DFT results

Ni₂Si in contact with Si (110), with C segregated at the interface was studied in r2SCAN with HSE06 band edges (remark: this method failed its lab check), where its electron barrier equals 0.51 eV and its hole barrier equals 0.61 eV.
Within r2SCAN+rVV10, Fm-3m Cu(100) on Pm-3m CsPbF3(100) is found to have a shortest distance across of 2.67 Å and an interface dipole of 0.94 eV.
Within r2SCAN+rVV10, the β-NaFeO2-type MgSiN₂ (010)/Sb (0001) interface (remark: this method failed its lab check) is found to have a work of separation of 0.45 J/m², a work of adhesion (at most twice the metal's surface energy) of 0.45 J/m² and a contact angle of 60 degrees.
Ti₂In₅ in contact with Si (111) was studied in r2SCAN with HSE06 band edges (remark: this method failed its lab check), where its electron barrier equals 0.38 eV and its hole barrier equals 0.74 eV.